DFT results

amorphous SiO<sub>2</sub> film surface with an areal OH density of 4.1/nm², MoO2Br2 adsorbed on a full inhibitor layer of bis(dimethylamino)dimethylsilane (bound by SiMe2(NMe2)2 + H* → SiC4H12N* + C2H7N; 2.1 per nm²), 1.45 nm² supercell by optB88-vdW//r2SCAN+rVV10 (remark: not checked against measurements; one patch of a glass that a learned potential made; the slab has a lower form) => molecular adsorption energy (negative if bound) -0.83 eV